Calculated properties

Within rev-vdW-DF2, the BF2/Mo(111) adsorption system is found to have a shortest adsorbate-to-substrate F–Mo bond distance of 2.42 Å, a shortest adsorbate-to-substrate B–Mo bond distance of 2.22 Å and an intramolecular F–B bond length of the adsorbed species of 1.39 Å.